DFT results

Within vdW-DF-cx, a neutral Al antisite on the Co site (AlCo) in CoAl<sub>3</sub> in Cmcm (24-atom supercell, Al-rich conditions) (remark: doubtful: it includes the strain energy of another functional's geometry) is found to have a defect formation enthalpy ΔH<sub>f</sub> of 0.96 eV.
Within vdW-DF-cx, Ag<sub>4</sub>SiSe<sub>4</sub> (010) in Cm (t<sub>film</sub> = 8.8 Å) is found to have an ionization potential of 5.50 eV.
Within PET-OMat-S (machine-learned potential), Hg substituting for Au in Au2Ag7Sn3 in Amm2 (1 in 6) is found to have a substitution energy of 0.19 eV.
Sb substituting for Cd in Ag2CdSiSSe3 in Cm (1 in 4) was studied in TASK (remark: doubtful), where its net magnetic moment of the simulation cell (spin only) equals 0.331 μ_B and its largest local spin magnetic moment μ<sub>spin</sub> equals 0.108 μ_B.
Within r2SCAN-L, substitutional Ru on the Cu site (RuCu) in triclinic cupric tungstate in P-1 (substitution level 1/4) (remark: not the ground state) is found to have an electronic density of states near the Fermi level (within about 0.4 eV) of 0.357 states/eV per atom, an electron spin polarization in an energy window around E<sub>F</sub> of -86.31 %, a net magnetic moment of the simulation cell (spin only) of 3 μ_B and a largest local spin magnetic moment μ<sub>spin</sub> of 0.966 μ_B.
Within BLYP, VMo<sub>4</sub>GeSi<sub>2</sub> (101) in I4/mcm (t<sub>film</sub> = 10.8 Å) (remark: doubtful: it includes the strain energy of another functional's geometry) is found to have a surface energy per unit area of 1.43 J m⁻².
Substitutional Mn on the W site (MnW) in χ-WCo<sub>3</sub> (substitution level 1/6) was studied in r2SCAN, where its electronic density of states near the Fermi level (within about 0.4 eV) equals 0.855 states/eV per atom, its electron spin polarization in an energy window around E<sub>F</sub> equals -16.96 %, its net magnetic moment of the simulation cell (spin only) equals 14.14 μ_B and its largest local spin magnetic moment μ<sub>spin</sub> equals 3.461 μ_B.
Within PET-OMat-S+D3(BJ) (machine-learned potential), a neutral In antisite on the Al site (InAl) in In<sub>3</sub>AlSb<sub>4</sub> in Pm (32-atom supercell, elemental reference states) is found to have a defect formation enthalpy ΔH<sub>f</sub> of -0.02 eV.